First-principles data

compound, method, remark, result
one H2S molecule on free-standing monolayer 1H-MoS2 with a hole of one ring (three Mo and three S columns), HSE06-D3(BJ) on r²SCAN+rVV10 geometries, "r2SCAN+rVV10 missed its lab check on the few such cases measured; the empty sheet may be in a higher spin state; one such state, which may not be the lowest", energy relative to the free gas (dissociated and chemisorbed) -3.55 eV
one HF molecule on free-standing graphene with a four-atom hole (one C and its three neighbours), HSE06-D3(BJ) on r²SCAN+rVV10 geometries, "r2SCAN+rVV10 missed its lab check on the few such cases measured; partly strain, at r2SCAN+rVV10's lattice constant", energy relative to the free gas (at the transition state for passing through) 2.04 eV